DFT results

r2SCAN predicts that Ni2CuAgN (space group P4/mmm) has a L* value of 74, a color coordinate a* of -6, a b* of 7 and a metric chroma C*_ab of 9.
r²SCAN+rVV10 predicts that orthorhombic SeSn3Te2 (space group Immm, orthorhombic) has a L* value of 88, a color coordinate a* of 0.00, a b* of 2 and a metric chroma C*_ab of 2.
r2SCAN gives Ti5MoBi2 (space group I4/mmm) a L* value of 78, a color coordinate a* of -1, a b* of 1 and a metric chroma C*_ab of 2.
r2SCAN predicts that tetragonal Cu3Rh4Sb (space group I4/mmm, tetragonal) has a L* value of 80, a color coordinate a* of -1, a b* of 3 and a metric chroma C*_ab of 3.
r2SCAN gives orthorhombic CuPt2Zr (space group Pmmn, orthorhombic) a L* value of 79, a color coordinate a* of 0.00, a b* of 3 and a metric chroma C*_ab of 3.
r²SCAN+rVV10 predicts that monoclinic S5Ta (space group P2_1/m, monoclinic) has a L* value of 63, a color coordinate a* of 0.00, a b* of 7 and a metric chroma C*_ab of 7.
r2SCAN gives trigonal As2Cu3Pd4 (space group P-3m1, trigonal) a L* value of 76, a color coordinate a* of -2, a b* of 3 and a metric chroma C*_ab of 4.
r2SCAN predicts that tetragonal In3Pt12Ti (space group P4/mmm, tetragonal) has a L* value of 85, a color coordinate a* of -2, a b* of 4 and a metric chroma C*_ab of 5.
r2SCAN gives tetragonal AlGa2Ir3 (space group P4/mmm, tetragonal) a L* value of 73, a color coordinate a* of 2, a b* of 3 and a metric chroma C*_ab of 4.
r2SCAN predicts that rhombohedral Al3AuSc2 (space group R-3m, rhombohedral) has a L* value of 78, a color coordinate a* of 1, a b* of 8 and a metric chroma C*_ab of 9.
r2SCAN predicts that tetragonal BaGa6Ni (space group P4/mmm, tetragonal) has a L* value of 77, a color coordinate a* of 5, a b* of -6 and a metric chroma C*_ab of 7.
r2SCAN predicts that TiNbMn2 (space group Fm-3m) has a L* value of 81, a color coordinate a* of -2, a b* of -2 and a metric chroma C*_ab of 3.
r2SCAN gives ZrCu6Zn6 (space group Immm) a L* value of 85, a color coordinate a* of 1, a b* of 10 and a metric chroma C*_ab of 10.
r2SCAN gives CaPt4Ge2 (space group P42/mnm) a L* value of 81, a color coordinate a* of -3, a b* of 7 and a metric chroma C*_ab of 7.
r2SCAN predicts that Ca3Pt2In3 (space group P-62m) has a L* value of 81, a color coordinate a* of 1, a b* of 4 and a metric chroma C*_ab of 4.
r²SCAN+rVV10 predicts that tetragonal BiLaSb2 (space group P4/mmm, tetragonal) has a L* value of 84, a color coordinate a* of 0.00, a b* of 1 and a metric chroma C*_ab of 1.
r²SCAN+rVV10 gives SrAl (space group R-3m) a L* value of 78, a color coordinate a* of 5, a b* of 9 and a metric chroma C*_ab of 11.
r2SCAN gives RhPdZnIn (space group F-43m) a L* value of 77, a color coordinate a* of 2, a b* of 11 and a metric chroma C*_ab of 11.
r2SCAN gives tetragonal Ag8Cu4Sr (space group I4/mmm, tetragonal) a L* value of 89, a color coordinate a* of 2, a b* of 14 and a metric chroma C*_ab of 14.
r2SCAN predicts that LaRhSn (space group Pnma) has a L* value of 73, a color coordinate a* of 1, a b* of -4 and a metric chroma C*_ab of 5.
r2SCAN gives orthorhombic CHf3Te (space group Cmcm, orthorhombic) a L* value of 75, a color coordinate a* of -1, a b* of 8 and a metric chroma C*_ab of 8.
r2SCAN predicts that La2TiPt4Si3 (space group P-4m2) has a L* value of 72, a color coordinate a* of 7, a b* of -5 and a metric chroma C*_ab of 8.
r2SCAN predicts that hexagonal AsC2SV4 (space group P-6m2, hexagonal) has a L* value of 77, a color coordinate a* of -6, a b* of 10 and a metric chroma C*_ab of 11.
r2SCAN predicts that tetragonal GeRh4SnZn2 (space group P4/mmm, tetragonal) has a L* value of 74, a color coordinate a* of 1, a b* of -1 and a metric chroma C*_ab of 1.